DFT results

r2SCAN+rVV10//rev-vdW-DF2 gives atomic Cl adsorbed on Rh(211) (remark: the same calculation in rev-vdW-DF2 missed its lab check on binding energies; the slab's lower magnetic state isn't used) a free energy of adsorption with harmonic vibrational contributions at 200 °C and 10 Pa of -3.06 eV, a free energy of adsorption with harmonic vibrational contributions at 300 °C and 10 Pa of -2.85 eV and a free energy of adsorption with harmonic vibrational contributions at 400 °C and 10 Pa of -2.65 eV.

r2SCAN+rVV10//rev-vdW-DF2 gives adsorbed SiI$_{3}$CH$_{2}$CHCH$_{2}$ on the Ni-terminated (100) surface of δ-Ni$_{2}$Si (axis convention b < a < c) (remark: the same calculation in rev-vdW-DF2 missed its lab check on binding energies; some starts fell apart, so it may be short-lived) a free energy of adsorption with harmonic vibrational contributions at 200 °C and 10 Pa of -1.12 eV, a free energy of adsorption with harmonic vibrational contributions at 300 °C and 10 Pa of -0.80 eV and a free energy of adsorption with harmonic vibrational contributions at 400 °C and 10 Pa of -0.48 eV.

rev-vdW-DF2 gives Mo(110) with adsorbed CH$_{2}$CO (remark: this method missed its lab check on binding energies) a free energy of adsorption with harmonic vibrational contributions at 200 °C and 10 Pa of -1.47 eV, a free energy of adsorption with harmonic vibrational contributions at 300 °C and 10 Pa of -1.19 eV and a free energy of adsorption with harmonic vibrational contributions at 400 °C and 10 Pa of -0.92 eV.

optB88-vdW//rev-vdW-DF2 predicts that Ru(0001) with adsorbed CH$_{3}$CH(CH$_{3}$)CH$_{3}$ (remark: the same calculation in rev-vdW-DF2 missed its lab check on binding energies) has a free energy of adsorption with harmonic vibrational contributions at 200 °C and 10 Pa of 0.46 eV, a free energy of adsorption with harmonic vibrational contributions at 300 °C and 10 Pa of 0.68 eV and a free energy of adsorption with harmonic vibrational contributions at 400 °C and 10 Pa of 0.90 eV.